Calculated properties

Compound & System & Functional & Remark & C_Q (e²qQ/h) of ¹¹⁵In [MHz] \\
\hline
InGaZnO₄ (amorphous, quench rate = 270 K/ps) & In atom (bonded to 5 O; 2.71 Å from the defect) at an O vacancy holding two H (charge +2; as one H on metal and a hydroxyl; the missing O was bonded to 2 In, 1 Ga and 1 Zn; nearest metals Ga at 1.7 Å, Zn at 2.2 Å, In at 2.3 Å, In at 2.3 Å and In at 3.7 Å) & HSE06 on r2SCAN geometries & such values missed their lab check, which had only other elements; a learned potential made the glass & -361 \\